Simulation summary

- Be2Sn2AsP3 (space group C2, no. 5), Ti_{Sn}: the study of a defect (r²SCAN, along one configuration coordinate) full width at half maximum of the defect emission at 300 K 0.16 eV
- Ca3Si2O7 (space group P21/c, no. 14), B_{Si}: the study of a defect (r²SCAN, along one configuration coordinate) full width at half maximum of the defect emission at 300 K 0.86 eV, defect electron-phonon coupling strength (Huang-Rhys S) 20.6